First-principles data

crystal	space group	theory	result
TiRhAs	No. 62	r²SCAN	As 4p electron count per atom (filled states) 3.7; mean energy of the filled arsenic 4p states measured from the Fermi level -4.92 eV
SrRh$_{3}$P$_{2}$	No. 12	r²SCAN	Rh 4d electron count per atom (filled states) 8.4; mean energy of the filled rhodium 4d states measured from the Fermi level -2.81 eV; P 3p electron count per atom (filled states) 3.6; mean energy of the filled phosphorus 3p states measured from the Fermi level -4.49 eV
Sr2MgAsP	Cmc21	r2SCAN+rVV10	As 4s electron count per atom (filled states) 1.8; normalized first moment of the occupied As 4s projected density of states about the VBM -9.53 eV; As 4p electron count per atom (filled states) 5.0; normalized first moment of the occupied As 4p projected density of states about the VBM -1.32 eV; P 3p electron count per atom (filled states) 5.0; normalized first moment of the occupied P 3p projected density of states about the VBM -1.28 eV
KAsOF$_{4}$	No. 14	r²SCAN	O 2p electron count per atom (filled states) 4.9; normalized first moment of the occupied O 2p projected density of states about the VBM -1.80 eV; F 2p electron count per atom (filled states) 5.6; normalized first moment of the occupied F 2p projected density of states about the VBM -2.96 eV
Fe$_{2}$N	No. 2	r²SCAN	Fe 3d electron count per atom (filled states) 6.5; mean energy of the filled iron 3d states measured from the Fermi level -3.43 eV; N 2p electron count per atom (filled states) 4.4; mean energy of the filled nitrogen 2p states measured from the Fermi level -6.32 eV
In2Ga3	R-3m	r²SCAN	Ga 4p electron count per atom (filled states) 1.9; mean energy of the filled gallium 4p states measured from the Fermi level -4.15 eV
UO$_{2}$I	No. 63	r2SCAN+rVV10	U 6d electron count per atom (filled states) 1.7; normalized first moment of the occupied U 6d projected density of states about the VBM -4.70 eV; U 5f electron count per atom (filled states) 2.6; normalized first moment of the occupied U 5f projected density of states about the VBM -2.15 eV; O 2p electron count per atom (filled states) 4.5; normalized first moment of the occupied O 2p projected density of states about the VBM -4.20 eV
Y$_{2}$Pd$_{3}$Al$_{5}$	No. 72	r²SCAN	Y 4d electron count per atom (filled states) 2.1; mean energy of the filled yttrium 4d states measured from the Fermi level -2.24 eV; Pd 4d electron count per atom (filled states) 9.3; mean energy of the filled palladium 4d states measured from the Fermi level -3.96 eV; Al 3p electron count per atom (filled states) 2.2; mean energy of the filled aluminum 3p states measured from the Fermi level -3.03 eV
TbFe5P3	Pnma	r²SCAN	Tb 5d electron count per atom (filled states) 2.6; mean energy of the filled terbium 5d states measured from the Fermi level -3.72 eV; Fe 3d electron count per atom (filled states) 6.8; mean energy of the filled iron 3d states measured from the Fermi level -3.03 eV; P 3p electron count per atom (filled states) 3.9; mean energy of the filled phosphorus 3p states measured from the Fermi level -5.11 eV
Ba$_{4}$TiN$_{4}$	No. 2	r²SCAN	Ba 5p electron count per atom (filled states) 5.9; normalized first moment of the occupied Ba 5p projected density of states about the VBM -12.81 eV; Ti 3d electron count per atom (filled states) 2.5; normalized first moment of the occupied Ti 3d projected density of states about the VBM -1.84 eV; N 2p electron count per atom (filled states) 4.5; normalized first moment of the occupied N 2p projected density of states about the VBM -1.46 eV
C9H12N6O5	P-1	r2SCAN+rVV10	N 2p electron count per atom (filled states) 3.5; normalized first moment of the occupied N 2p projected density of states about the VBM -5.40 eV
La$_{8}$FeSn$_{2}$	No. 12	r²SCAN	La 5d electron count per atom (filled states) 2.3; mean energy of the filled lanthanum 5d states measured from the Fermi level -1.40 eV; La 4f electron count per atom (filled states) 0.2; mean energy of the filled lanthanum 4f states measured from the Fermi level -1.04 eV; Fe 3d electron count per atom (filled states) 6.8; mean energy of the filled iron 3d states measured from the Fermi level -1.75 eV
TiTaTe4	P-3m1	r2SCAN+rVV10	Te 5p electron count per atom (filled states) 4.3; mean energy of the filled tellurium 5p states measured from the Fermi level -3.15 eV
SrLaZn$_{4}$	No. 44	r²SCAN	La 5d electron count per atom (filled states) 3.0; mean energy of the filled lanthanum 5d states measured from the Fermi level -1.75 eV; La 4f electron count per atom (filled states) 0.2; mean energy of the filled lanthanum 4f states measured from the Fermi level -1.04 eV; Zn 3d electron count per atom (filled states) 10; mean energy of the filled zinc 3d states measured from the Fermi level -7.23 eV
Sr$_{2}$PtCu$_{3}$Ga$_{4}$	No. 115	r²SCAN	Pt 5d electron count per atom (filled states) 9.1; mean energy of the filled platinum 5d states measured from the Fermi level -3.51 eV; Cu 3d electron count per atom (filled states) 9.7; mean energy of the filled copper 3d states measured from the Fermi level -3.17 eV; Ga 4s electron count per atom (filled states) 1.4; mean energy of the filled gallium 4s states measured from the Fermi level -6.25 eV
CaBiCuSe$_{3}$	No. 11	r2SCAN+rVV10	Bi 6s electron count per atom (filled states) 2.0; normalized first moment of the occupied Bi 6s projected density of states about the VBM -10.91 eV; Bi 6p electron count per atom (filled states) 2.2; Cu 3d electron count per atom (filled states) 9.8; normalized first moment of the occupied Cu 3d projected density of states about the VBM -2.06 eV; Se 4p electron count per atom (filled states) 4.9
CaCeI$_{6}$	No. 15	r2SCAN+rVV10	Ce 5d electron count per atom (filled states) 2.1; Ce 4f electron count per atom (filled states) 1.1; normalized first moment of the occupied Ce 4f projected density of states about the VBM -0.63 eV; I 5p electron count per atom (filled states) 5.3; normalized first moment of the occupied I 5p projected density of states about the VBM -1.21 eV
Mn$_{3}$Ni$_{9}$Ga$_{4}$	No. 123	r²SCAN	Mn 3d electron count per atom (filled states) 5.6; mean energy of the filled manganese 3d states measured from the Fermi level -3.00 eV; Ni 3d electron count per atom (filled states) 8.9; mean energy of the filled nickel 3d states measured from the Fermi level -2.30 eV; Ga 4s electron count per atom (filled states) 1.3; mean energy of the filled gallium 4s states measured from the Fermi level -7.80 eV
mullite-type Bi$_{2}$Ga$_{2}$Al$_{2}$O$_{9}$	-	r²SCAN	Bi 6s electron count per atom (filled states) 1.7; normalized first moment of the occupied Bi 6s projected density of states about the VBM -7.86 eV; Bi 6p electron count per atom (filled states) 1.4; normalized first moment of the occupied Bi 6p projected density of states about the VBM -3.20 eV; Ga 4s electron count per atom (filled states) 0.5; normalized first moment of the occupied Ga 4s projected density of states about the VBM -5.77 eV
Ti$_{2}$AuAl$_{3}$	No. 194	r²SCAN	Ti 3d electron count per atom (filled states) 2.9; mean energy of the filled titanium 3d states measured from the Fermi level -1.27 eV; Au 5d electron count per atom (filled states) 9.5; mean energy of the filled gold 5d states measured from the Fermi level -6.20 eV; Al 3p electron count per atom (filled states) 2.5; mean energy of the filled aluminum 3p states measured from the Fermi level -3.80 eV
Rb$_{2}$LiCoBr$_{6}$	No. 164	r2SCAN+U+rVV10	Rb 4p electron count per atom (filled states) 6.0; normalized first moment of the occupied Rb 4p projected density of states about the VBM -9.47 eV; Co 3d electron count per atom (filled states) 7.1; normalized first moment of the occupied Co 3d projected density of states about the VBM -4.60 eV; Br 4p electron count per atom (filled states) 5.6; normalized first moment of the occupied Br 4p projected density of states about the VBM -1.53 eV
CsTi$_{2}$Br$_{9}$	No. 13	r2SCAN+rVV10	Cs 5p electron count per atom (filled states) 6.0; normalized first moment of the occupied Cs 5p projected density of states about the VBM -6.80 eV; Ti 3d electron count per atom (filled states) 2.5; Br 4p electron count per atom (filled states) 5.3; normalized first moment of the occupied Br 4p projected density of states about the VBM -1.74 eV
BaAu6Si2	P4/mmm	r²SCAN	Ba 5p electron count per atom (filled states) 6.0; mean energy of the filled barium 5p states measured from the Fermi level -13.32 eV; Au 5d electron count per atom (filled states) 9.7; mean energy of the filled gold 5d states measured from the Fermi level -4.68 eV; Si 3p electron count per atom (filled states) 3.2; mean energy of the filled silicon 3p states measured from the Fermi level -3.74 eV
PuRh$_{3}$C	No. 221	r²SCAN	Pu 6d electron count per atom (filled states) 2.3; mean energy of the filled plutonium 6d states measured from the Fermi level -3.68 eV; Pu 5f electron count per atom (filled states) 5.3; mean energy of the filled plutonium 5f states measured from the Fermi level -1.26 eV; Rh 4d electron count per atom (filled states) 8.1; mean energy of the filled rhodium 4d states measured from the Fermi level -3.13 eV
YCu$_{2}$Ga	No. 194	r²SCAN	Y 4d electron count per atom (filled states) 2.2; mean energy of the filled yttrium 4d states measured from the Fermi level -2.38 eV; Cu 3d electron count per atom (filled states) 9.7; mean energy of the filled copper 3d states measured from the Fermi level -3.38 eV; Ga 4s electron count per atom (filled states) 1.2; mean energy of the filled gallium 4s states measured from the Fermi level -6.92 eV
In$_{3}$SnI$_{5}$	No. 14	r2SCAN+rVV10	I 5p electron count per atom (filled states) 5.2; normalized first moment of the occupied I 5p projected density of states about the VBM -2.16 eV
C15H17N3O2	P-1	r2SCAN+rVV10	N 2p electron count per atom (filled states) 3.2; normalized first moment of the occupied N 2p projected density of states about the VBM -5.86 eV
AcAuSbH	No. 156	r²SCAN	Ac 6d electron count per atom (filled states) 2.1; normalized first moment of the occupied Ac 6d projected density of states about the VBM -3.56 eV; Ac 5f electron count per atom (filled states) 0.5; normalized first moment of the occupied Ac 5f projected density of states about the VBM -3.35 eV; Au 5d electron count per atom (filled states) 9.6; normalized first moment of the occupied Au 5d projected density of states about the VBM -5.31 eV
Sr5In2Bi	I4/mcm	r²SCAN	Bi 6p electron count per atom (filled states) 4.8; mean energy of the filled bismuth 6p states measured from the Fermi level -2.03 eV
Y4PSe2	R-3m	r2SCAN+rVV10	Y 4d electron count per atom (filled states) 2.1; mean energy of the filled yttrium 4d states measured from the Fermi level -2.90 eV; P 3p electron count per atom (filled states) 3.9; mean energy of the filled phosphorus 3p states measured from the Fermi level -3.41 eV; Se 4p electron count per atom (filled states) 4.6; mean energy of the filled selenium 4p states measured from the Fermi level -4.82 eV
Ca$_{6}$O$_{5}$F	No. 12	r²SCAN	O 2p electron count per atom (filled states) 5.4; mean energy of the filled oxygen 2p states measured from the Fermi level -6.05 eV; F 2p electron count per atom (filled states) 5.8; mean energy of the filled fluorine 2p states measured from the Fermi level -10.06 eV
CsPd2Te3	P-3m1	r2SCAN+rVV10	Te 5p electron count per atom (filled states) 4.4; normalized first moment of the occupied Te 5p projected density of states about the VBM -2.62 eV